Simulation summary

LAK on r²SCAN geometries gives an O atom (bonded to 2 Ga and 1 Zn; to 1 In, 1 Ga and 1 Zn without the defect; 3.65 Å from the defect) at an O vacancy holding two H (charge 0; as one H on metal and a hydroxyl; the missing O was bonded to 3 In; nearest metals In at 2.0 Å, In at 2.2 Å, In at 2.3 Å, Zn at 3.0 Å and In at 3.2 Å) in amorphous InGaZnO4 (remark: such values missed their lab check; a learned potential made the glass; includes a lasting rearrangement of the glass) a quadrupole coupling C_Q of ¹⁷O of 4.27 MHz.
r²SCAN with semicore states gives an O atom (bonded to 3 Ga at 1.81 to 1.88 Å) (the lower in coupling of 2 such) in amorphous Ga-Zn-O with Ga:Zn = 5:1 (defect-free, quenched sample 5) (remark: such values missed their lab check; a learned potential made the glass) a quadrupole coupling C_Q of ¹⁷O of 4.82 MHz.